DFT results

LaPd3S4 (#223) | DFT-r2SCAN | crystal density 6.28 g/cc | energy relative to competing phases -40 meV per atom | E_coh 4.63 eV/atom | total density of states (TDOS) at EF 0.44 per eV per atom